[r²SCAN] Ni8IrAl8Si2 [R-3m, rhombohedral], temperature: 900, phases: crystal: volume of the crystal at 900 K, by ab initio dynamics = 12.67 Å³ per atom